formula  system  functional  remark  result
amorphous In-Zn oxide (In:Zn = 1:5)  O atom (neighbours Zn at 1.92 Å (which has 4 O), Zn at 2.01 Å (4 O), Zn at 2.03 Å (4 O), Zn at 2.18 Å (5 O)), defect-free, quenched sample 5, 1 eV broadening, energy scale calibrated to ZnO's measured peak  r2SCAN with half a core hole  such values missed their lab check; a learned potential made the glass  O K-edge absorption onset at a cross section of 0.25 Mb 531.32 eV; normalized first moment of the O K-edge XAS spectrum over 528–548 eV 538.72 eV; energy of the 1st of 4 peaks in the oxygen K-edge X-ray absorption spectrum 535.2 eV; energy of the 2nd of 4 peaks in the O K-edge XANES 537.5 eV; O K-edge XANES peak position (peak 3 of 4) 542.2 eV; X-ray absorption peak energy Ep (O K edge, 4th of 4 peaks) 545.1 eV
amorphous indium gallium zinc oxide with an atomic ratio of In:Ga:Zn = 2:3:1  O atom (neighbours Ga at 1.84 Å (which has 4 O), Zn at 2.02 Å (4 O), In at 2.04 Å (5 O)), melt-quench model no. 1, without defects, 1 eV smearing, energy calibration from the experimental ZnO peak position  r2SCAN with half a core hole  such values missed their lab check; a learned potential made the glass  O K-edge absorption onset at a cross section of 0.25 Mb 531.63 eV; normalized first moment of the O K-edge XAS spectrum over 528–548 eV 539.21 eV; energy of the 1st of 3 peaks in the oxygen K-edge X-ray absorption spectrum 535.0 eV; energy of the 2nd of 3 peaks in the O K-edge XANES 539.5 eV; O K-edge XANES peak position (peak 3 of 3) 543.9 eV
amorphous Ga-Zn oxide (Ga:Zn = 1:5)  O atom (neighbours Ga at 1.88 Å (which has 4 O), Zn at 1.94 Å (4 O), Zn at 2.05 Å (4 O), Zn at 2.27 Å (4 O); 2.79 Å from the defect) at an O vacancy (charge +2; the missing O was bonded to 4 Zn; nearest metals Zn at 2.1 Å, Zn at 2.6 Å, Zn at 2.7 Å, Zn at 2.8 Å and Zn at 3.4 Å), 1 eV broadening, energy scale calibrated to ZnO's measured peak  r2SCAN with half a core hole  such values missed their lab check; a learned potential made the glass  O K-edge absorption onset at a cross section of 0.25 Mb 531.64 eV; normalized first moment of the O K-edge XAS spectrum over 528–548 eV 538.98 eV; energy of the 1st of 4 peaks in the oxygen K-edge X-ray absorption spectrum 536.1 eV; energy of the 2nd of 4 peaks in the O K-edge XANES 537.9 eV; O K-edge XANES peak position (peak 3 of 4) 541.2 eV; X-ray absorption peak energy Ep (O K edge, 4th of 4 peaks) 547.1 eV
amorphous InGaZnO4 (cooled at 270 K/ps)  O atom (neighbours Zn at 1.98 Å (which has 6 O), Zn at 2.00 Å (4 O), In at 2.17 Å (5 O), In at 2.18 Å (6 O)), defect-free, quenched sample 7, 1 eV broadening, energy scale calibrated to ZnO's measured peak  r2SCAN with a full core hole  such values missed their lab check; a learned potential made the glass  O K-edge absorption onset at a cross section of 0.25 Mb 532.06 eV; normalized first moment of the O K-edge XAS spectrum over 528–548 eV 538.43 eV; energy of the 1st of 3 peaks in the oxygen K-edge X-ray absorption spectrum 535.2 eV; energy of the 2nd of 3 peaks in the O K-edge XANES 540.3 eV; O K-edge XANES peak position (peak 3 of 3) 545.8 eV
amorphous ternary oxide containing indium and zinc in a mole ratio of 1 to 2  O atom (of a hydroxyl; neighbours Zn at 1.96 Å (which has 5 O), Zn at 2.02 Å (4 O), Zn at 2.03 Å (4 O); H at 0.968 Å; 0.97 Å from the defect) at interstitial H (charge +1; as a hydroxyl; nearest metals Zn at 2.5 Å, Zn at 2.6 Å, Zn at 2.6 Å, Zn at 2.7 Å and Zn at 2.9 Å), spectrum broadened by 1 eV, photon energies calibrated using the experimental ZnO peak  LAK with a full core hole on r2SCAN geometries  such values missed their lab check; a learned potential made the glass  O K-edge absorption onset at a cross section of 0.25 Mb 533.57 eV; normalized first moment of the O K-edge XAS spectrum over 528–548 eV 539.84 eV; energy of the 1st of 4 peaks in the oxygen K-edge X-ray absorption spectrum 536.0 eV; energy of the 2nd of 4 peaks in the O K-edge XANES 538.6 eV; O K-edge XANES peak position (peak 3 of 4) 544.5 eV; X-ray absorption peak energy Ep (O K edge, 4th of 4 peaks) 546.4 eV
amorphous Ga-Zn oxide (Ga:Zn = 2:1)  O atom (neighbours Ga at 1.86 Å (which has 4 O), Zn at 2.00 Å (4 O), Zn at 2.01 Å (4 O), Zn at 2.15 Å (4 O)), defect-free, quenched sample 8, rearranged to a lower form, 1 eV broadening, energy scale calibrated to ZnO's measured peak  r2SCAN with half a core hole  such values missed their lab check; a learned potential made the glass  O K-edge absorption onset at a cross section of 0.25 Mb 532.72 eV; normalized first moment of the O K-edge XAS spectrum over 528–548 eV 538.92 eV; O K-edge NEXAFS peak energy (sole peak) 538.1 eV
amorphous ternary oxide containing indium and gallium in a mole ratio of 1 to 5  O atom (neighbours Ga at 1.98 Å (which has 5 O), Ga at 1.99 Å (5 O), In at 2.08 Å (4 O)), melt-quench model no. 7, without defects, 1 eV smearing, energy calibration from the experimental ZnO peak position  r2SCAN with a full core hole  such values missed their lab check; a learned potential made the glass  O K-edge absorption onset at a cross section of 0.25 Mb 530.98 eV; normalized first moment of the O K-edge XAS spectrum over 528–548 eV 538.71 eV; energy of the 1st of 4 peaks in the oxygen K-edge X-ray absorption spectrum 534.4 eV; energy of the 2nd of 4 peaks in the O K-edge XANES 538.3 eV; O K-edge XANES peak position (peak 3 of 4) 540.9 eV; X-ray absorption peak energy Ep (O K edge, 4th of 4 peaks) 545.7 eV
amorphous Ga-Zn oxide (Ga:Zn = 1:1)  O atom (neighbours Ga at 1.85 Å (which has 4 O), Ga at 1.94 Å (5 O), Ga at 2.01 Å (5 O)), defect-free, quenched sample 2, 1 eV broadening, energy scale calibrated to ZnO's measured peak  r2SCAN with half a core hole  such values missed their lab check; a learned potential made the glass  O K-edge absorption onset at a cross section of 0.25 Mb 532.51 eV; normalized first moment of the O K-edge XAS spectrum over 528–548 eV 539.18 eV; energy of the 1st of 3 peaks in the oxygen K-edge X-ray absorption spectrum 534.3 eV; energy of the 2nd of 3 peaks in the O K-edge XANES 537.0 eV; O K-edge XANES peak position (peak 3 of 3) 541.5 eV
amorphous indium gallium zinc oxide with an atomic ratio of In:Ga:Zn = 3:2:1  O atom (neighbours Ga at 1.85 Å (which has 4 O), In at 2.16 Å (6 O), Ga at 2.19 Å (5 O), In at 2.42 Å (6 O)), melt-quench model no. 6, without defects, 1 eV smearing, energy calibration from the experimental ZnO peak position  r2SCAN with a full core hole  such values missed their lab check; a learned potential made the glass  O K-edge absorption onset at a cross section of 0.25 Mb 531.98 eV; normalized first moment of the O K-edge XAS spectrum over 528–548 eV 538.38 eV; energy of the 1st of 2 peaks in the oxygen K-edge X-ray absorption spectrum 533.7 eV; energy of the 2nd of 2 peaks in the O K-edge XANES 539.3 eV